Calculated properties

| crystal | functional | remark | result |
|---|---|---|---|
| Im-3m Li(100) on R32 Ni3Se2(10-11) | r2SCAN+rVV10 | - | work of separation 2.08 J/m²; shortest distance across 2.35 Å; contact potential -1.62 eV |
| FeAl3Si2 (001) deposited on scandium monosulfide (100) | r2SCAN+rVV10 | - | work of separation 1.31 J/m²; shortest distance across 2.82 Å; contact potential 2.00 eV |
| zinc (0001) deposited on KNdS2 (10-14) | r2SCAN+rVV10 | this method failed a lab check: work of separation | work of separation 0.716 J/m² |
| fcc cobalt (100) deposited on ditungsten boride (001) | r2SCAN+rVV10 | - | work of separation 6.00 J/m²; shortest distance across 2.15 Å; contact potential -0.645 eV |
| nickel germanide (101) deposited on Sr2PdO3 (001) | r2SCAN+rVV10 | this method failed a lab check: work of separation | work of separation 1.23 J/m² |
| CaZn2As2 (10-11) deposited on potassium cuprate(III) (110) | r2SCAN+rVV10 | - | work of separation 0.477 J/m²; shortest distance across 2.04 Å; interface dipole 1.50 eV |
| lithium hydroxide (001) deposited on strontium carbonate (101) | r2SCAN+rVV10 | - | work of separation 0.430 J/m²; shortest distance across 1.72 Å; interface dipole -0.796 eV |
| lead selenide (100) deposited on ScPdSb (100), coincidence cell 3 | r2SCAN+rVV10 | - | work of separation 1.41 J/m²; shortest distance across 2.71 Å; interface dipole -0.132 eV |